{"formula": "lithium iron arsenide (LiFeAs)", "sg": "P4/nmm", "xc": "r2SCAN", "vibrational Helmholtz energy A_vib at 50 K [meV/atom]": 39, "vibrational Helmholtz energy A_vib at 100 K [meV/atom]": 36, "vibrational Helmholtz energy A_vib at 200 K [meV/atom]": 22, "vibrational Helmholtz energy A_vib at 298 K [meV/atom]": -3, "vibrational Helmholtz energy A_vib at 600 K [meV/atom]": -119, "vibrational Helmholtz energy A_vib at 1000 K [meV/atom]": -333}